Computed values

With r2SCAN on r2SCAN+rVV10 geometries, we obtain for a surface O atom (bonded to 2 Ga, and to B of the adsorbate; 0.3 Å below the adsorbate-free surface's top heavy atom) beside intact adsorbed BF3 on bare a-InGaZnO4 (adsorbate coverage of 0.86 per nm²) (remark: one small patch, and a learned potential made the glass) a Bader charge of O (ground state) of -1.36 e and a Bader charge of O (with the core hole, counting its charge) of -0.82 e.

With r2SCAN on r2SCAN+rVV10 geometries, we obtain for a surface O atom (bonded to 3 Hf, and to Mo of the adsorbate; 1.0 Å below the adsorbate-free surface's top heavy atom) beside intact adsorbed MoO2Cl2 on clean m-HfO2(-111) (adsorbate coverage of 0.76 per nm²) a Bader charge of O (ground state) of -1.32 e and a Bader charge of O (with the core hole, counting its charge) of -0.82 e.

With DFT-r2SCAN, we obtain for a Mg substitutional on Hf in HfZrO4 (HZO) (space group Pc) (polar orthorhombic, layer-by-layer Hf/Zr ordering on (001), defect charge -2) a Bader charge of O (mean over 3 atoms 2.1 Å from the defect's centre) of -1.35 e, a Bader charge of O (mean over 2 atoms 2.2 Å from the defect's centre) of -1.35 e, a Bader charge of O (one atom 2.3 Å from the defect's centre) of -1.37 e, a Bader charge of O (one atom 2.5 Å from the defect's centre) of -1.32 e, a Bader charge of O (one atom 3.2 Å from the defect's centre) of -1.32 e and a Bader charge of Zr (one atom 3.3 Å from the defect's centre) of 2.66 e.

With r2SCAN on r2SCAN+rVV10 geometries, we obtain for a surface O atom (bonded to 3 Ru, and to Mo of the adsorbate; 0.2 Å above the adsorbate-free surface's top heavy atom) beside reacted Mo(C6H6)2 (split into C6H6Mo (on O and Ru) and C6H6 (with no bond to the surface)) on (2×2)-O/Ru(0001) (0.25 ML, hcp hollow) (adsorbate coverage of 0.99 per nm²) (remark: other products may be lower) a Bader charge of O (ground state) of -0.99 e and a Bader charge of O (with the core hole, counting its charge) of -0.72 e.